DFT results

With HSE06, we obtain for Ag2HgGeSe4 in I-42m a formation energy of -0.14 eV/atom.

Calculations on SrPdAuSi2 in I-4m2 (+2.4% uniaxial strain along [110], other dimensions held) with HSE06 yield a minimum optical phonon frequency ω_min at the Γ point (imaginary modes negative) of 48.02 1/cm.

Calculations on BaZnInSn in R3m with SCAN yield a mean density of states in a window of roughly ±0.2 eV centred on EF of 0.443 states/eV per atom and a mean Fermi speed of 5.510 10⁵ m/s.

Calculations on CaAu2P4 in I4/mmm with vdW-DF3-opt1 yield a volume of 20.9 Å^3/atom.

With r²SCAN, we obtain for AlIn₂BNP₃ in Cm a volumetric mass density of 4.329 g/cm^3, a mean distance to the closest neighbouring atom of 2.038 Å, a lattice parameter along the a axis of 11.93 Å, a lattice constant b of 3.698 Å, a c-axis length of 6.569 Å and a β (conventional cell) of 97.80 deg.

With GGA-PBEsol, we obtain for Pt₃GeSi₂ in Cm (remark: doubtful: it relaxed to a cell whose proportions differ from the given one's by over 8%) a volume of 16.1 Å^3/atom.

Calculations on Ba3CaN2O in P4/mmm with r²SCAN yield a minimum optical phonon frequency ω_min at the Γ point (imaginary modes negative) of -154.6 1/cm.

With SevenNet-l3i5+D3(BJ) (machine-learned potential), we obtain for Ga₂SeS in R3m (+1% [11̄00] uniaxial strain) a volume of 23.1 Å^3/atom.